Calculated properties

At the r²SCAN with a full core hole level, an O atom (neighbours Ga at 1.84 Å (which has 4 O), Ga at 1.96 Å (4 O), In at 2.08 Å (4 O)) in a-InGaZnO4 at a low density of 4.75 g/cm³ (non-defective cell, melt-quench realization 6, spectrum broadened by 1 eV, photon energies calibrated using the experimental ZnO peak) (remark: such values missed their lab check; a learned potential made the glass) shows an O K-edge XANES onset energy at σ = 0.25 Mb of 532.11 eV, an E_centroid (O K-edge XAS, 528–548 eV) of 538.55 eV, an oxygen K-edge absorption peak energy (1st of 3 peaks) of 533.5 eV, an O K-edge XAS peak position (peak 2 of 3) of 536.8 eV and a photon energy at the 3rd of 3 O K-edge absorption maxima of 539.4 eV.